{"compound": "Y3C2 (yttrium carbide)", "space_group": "R-3c", "method": "r²SCAN", "plasma frequency [eV]": 1.88, "√⟨v_F²⟩ [×10⁵ m/s]": 2.47, "λ × ρ0 [×10⁻¹⁶ Ω m²]": 38.6, "lowest plasma frequency ωp [eV]": 1.14, "maximum plasma energy ħω_p [eV]": 2.83, "ρλ product along the best axis [×10⁻¹⁶ Ω m²]": 17.7}
{"compound": "Sc8SbAs3Te4", "space_group": "R-3m", "method": "r²SCAN", "plasma frequency [eV]": 3.14, "√⟨v_F²⟩ [×10⁵ m/s]": 4.43, "λ × ρ0 [×10⁻¹⁶ Ω m²]": 23.2, "lowest plasma frequency ωp [eV]": 2.38, "maximum plasma energy ħω_p [eV]": 3.46, "ρλ product along the best axis [×10⁻¹⁶ Ω m²]": 19.2}